Computed values

At the LDA on r2SCAN+rVV10 geometries level, a freestanding nanosheet of polar Pmn2_1-phase HfO2 with (011) faces and 4 cation layers (3.4 × 5.1 × 3.8 Å cell setting, bare surfaces identified by the as-cleaved polarization direction) (remark: not checked against measurements; the film left that phase as it relaxed, and what it became depends on the search) shows a slab energy in excess of the bulk crystal divided by the total area of both surfaces of 1.200 J/m2, an energy with respect to the bulk monoclinic (P21/c) phase of 507.6 meV per cation and a vacuum-level shift on going from the negatively to the positively polarised face of 0.00 eV.

According to HSE06 on r2SCAN+rVV10 geometries, a free-standing (001) slab of polar orthorhombic (Pca21) ZrO2 with 2 cation layers (1 extra F⁻ on the positive face and 1 F in place of O on the negative per 27 Å² cell, polar c-axis, faces named by the as-cut polarization direction) (remark: not checked against measurements; the film left that phase as it relaxed, and what it became depends on the search) has a slab excess energy over the bulk crystal and isolated HF and H2O at 0 K, divided by the combined area of both faces of 0.699 J/m2, a ΔE vs. bulk m-phase (P21/c) and free HF and H2O at 0 K of 644.8 meV per cation and a vacuum-level shift on going from the negatively to the positively polarised face of 0.93 eV.

At the r2SCAN on r2SCAN+rVV10 geometries level, a slab model of the tetragonal Hf0.5Zr0.5O2 (100) surface (P42/nmc, free-standing, 7 cation layers) (Miller indices referred to a 3.6 × 3.6 × 5.2 Å cell, alternating Hf and Zr planes, clean surface) (remark: not checked against measurements; the film left that phase as it relaxed, and what it became depends on the search) shows a slab energy in excess of the bulk crystal divided by the total area of both surfaces of 1.533 J/m2, an energy with respect to the bulk monoclinic (P21/c) phase of 620.8 meV per cation and an absolute vacuum-level difference between the two surfaces of 0.00 eV.